Calculated properties

We ran MGGAC on ZrTi2SnS8 (P2, #3) and found that its calculated direct band gap is 0.849 eV.
We ran WC on LaAgBiF (P4/nmm, #129) and found that its density of states within about 0.2 eV of the Fermi energy is 0.039 states/eV per atom.
We ran LDA on TiCrP8 (C2, #5) (remark: doubtful: it includes the strain energy of another functional's geometry) and found that its ΔE_f is -0.40 eV atom⁻¹.
We ran HSE06 on BiSbSe3 (P21/m, #11) (remark: doubtful: it includes the strain energy of another functional's geometry) and found that its ΔE_f is -0.29 eV atom⁻¹.
When Li2SnGeSe4 (Cm, #8) is calculated with PBEsol, the volume is 23.3 Å³ per atom.
When As2Ge3S3Te3 (R3m, #160) (at the lattice parameters of Sc2Ge3S3Te3) is calculated with HSE12s, the calculated E_g is 0.00 eV.
When NbRu5Ge4 (P4/mmm, #123) is calculated with r2SCAN+SOC, the density of states within about 0.2 eV of the Fermi energy is 0.408 states/eV per atom.
When SO3 (P21/c) (+6.75% shear strain between [001] and [010]) is calculated with r2SCAN+D3(BJ), the strong-absorption edge at α = 10 × 10⁴ cm⁻¹ is 7.161 eV, the optical reflectivity at a wavelength of 589 nm is 6.671 %, the real refractive index (589 nm) is 1.696, the extinction coefficient k at 589 nm is 0.000, the real refractive index (193 nm) is 2.013 and the extinction coefficient k at 193 nm is 0.001.
We ran r2SCAN+D3(BJ) on C13H10N4O5 (C2, #5) (at p = 0.5 GPa) and found that its distance from O to its farthest first-shell neighbor is 1.233 angstrom and its volumetric strain is -2.853 %.
We ran PBEsol on Mg2Ag3Cd3 (P-6m2, #187) and found that its volume is 18.4 Å³ per atom.
We ran MS0 on Nb2Mn2FeAl (Cmcm, #63) and found that its net spin moment is 0.51 μB/atom.
When Sc3Hf2TaCo6 (Cmmm, #65) is calculated with r2SCAN, the volume is 15.5 Å³ per atom.
When Pt3S3TeSe2 (Cm, #8) ((001) plane strained biaxially by -0.8%) is calculated with HSE06, the density of states within about 0.2 eV of the Fermi energy is 0.091 states/eV per atom.
We ran r2SCAN on Fr4CdP2 (R-3m, #166) and found that its ΔE_f is -0.40 eV atom⁻¹.
We ran evGW0@PBEsol on AsCl3 (R-3, #148) and found that its calculated E_g is 6.81 eV.
We ran SevenNet-0 (machine-learned potential) on GaSc7N8 (R-3m) and found that its bulk modulus K is 188 GPa.